Simulation summary

HISS gives the H-Be pair (H_i–Be_Al) in AlN (total spin moment of 1 μB in the -1 charge state and 0 μB in the -2 charge state) (remark: one charge is never the lowest (negative U); the pair isn't bound at some charges; such values missed their lab check) a vertical transition energy for radiative electron capture, initial charge state -1 of 1.49 eV, a vertical optical transition energy for electron ionization at q = -2 of 4.70 eV, a vertical PL energy, valence band hole captured by the defect at q = -2 of 1.92 eV and a vertical photoionization energy for hole emission from charge state -1 of 5.13 eV.
HSE predicts that Ta incorporated on the Hf sublattice (TaHf) in HfZrO4 (space group #7) (total spin moment of 1 μB in the 0 charge state and 2 μB in the -1 charge state) (remark: the host also self-traps holes; such energies were too low in their lab check) has a vertical PL energy, valence band hole captured by the defect at q = -1 of 4.25 eV.
r²SCAN predicts that the H-S pair (H_i–S_O) in m-HfO2 (on O bonded to 3 Hf at 2.08 Å on average, magnetization 0 μB per cell at charge +1 and 1 μB per cell at charge 0) (remark: one charge is never the lowest (negative U); the host also self-traps holes; such energies were too low in their lab check) has a vertical PL energy, valence band hole captured by the defect at q = 0 of 3.76 eV.